Calculated properties

Ru2PtNi (Cmmm), +2.4% biaxial strain in the (100) plane | MACE-MPA-0 (machine-learned potential) | E_strained − E_unstrained 22.10 meV per atom | avg. in-plane stress (+ = tension) 10.30 GPa
Heusler MnCo2Ti (#225), fixed MnCo2Sn cell | DFT-PBEsol | theoretical bandgap 0.0 eV
metallic silver (#225), biaxially strained by -0.75% in the (110) plane | EAM (force field) | E_strained − E_unstrained 1.072 meV per atom | avg. in-plane stress (+ = tension) -1.347 GPa
ordered Sr0.5Ca0.5ScPO (#6) | MACE-MPA-0 (machine-learned potential) | V/N 22 A^3/atom